compound, system, method, remark, result
"polar orthorhombic Hf0.5Zr0.5O2 whose cation sites are 3.12% Al and 3.12% Gd, with 1.56% of the O sites vacant to compensate", "stress-free, one quasi-random Hf15Zr15AlGdO63 cell, single domain, axis 1 the long one and 3 along the polarization as counted from fluorite", DFT (LDA), not checked against measurements, stress-form piezoelectric constant (e33) -1.63 C m⁻²; stress-form piezoelectric constant (e31) -1.20 C m⁻²; stress-form piezoelectric constant (e32) -1.49 C m⁻²; stress-form piezoelectric constant (e15) -0.10 C m⁻²; stress-form piezoelectric constant (e24) 0.84 C m⁻²
w-ZnS:Mg with Mg at 33.3% of cation sites, "stress-free, one quasi-random Zn32Mg16S48 cell, single domain", DFT (r2SCAN), not checked against measurements, "stress-form piezoelectric constant (e33) 0.33 C m⁻²; stress-form piezoelectric constant (e31) -0.19 C m⁻²; stress-form piezoelectric constant (e15) -0.15 C m⁻²; effective thin-film piezoelectric coefficient e31,f -0.31 C m⁻²"
polar orthorhombic (Pca21) Hf0.5Zr0.5O2 with La on 12.5% of the cation sites and Mo on 6.25% of the cation sites, "stress-free, one quasi-random Hf13Zr13La4Mo2O64 cell, single domain, axis 1 the long one and 3 along the polarization as counted from fluorite", hybrid DFT (HSE06), not checked against measurements; the polar phase is strongly distorted, stress-form piezoelectric constant (e33) -2.44 C m⁻²; stress-form piezoelectric constant (e31) -4.16 C m⁻²; stress-form piezoelectric constant (e32) -1.51 C m⁻²; stress-form piezoelectric constant (e15) -0.37 C m⁻²; stress-form piezoelectric constant (e24) 0.32 C m⁻²